Computed values

formula, symmetry, functional, B_0 [GPa]
In6AlGaAs8, Amm2, MACE-MPA-0 (machine-learned potential), 56
MgAgZn2Te4, "Ama2, No. 40", PET-MAD-S 1.6 (machine-learned potential), 42
Pt3Cu2Al, "Cmmm, No. 65", r2SCAN, 212
Pt3BiSb2, "Cmcm, No. 63", MACE-MPA-0 (machine-learned potential), 117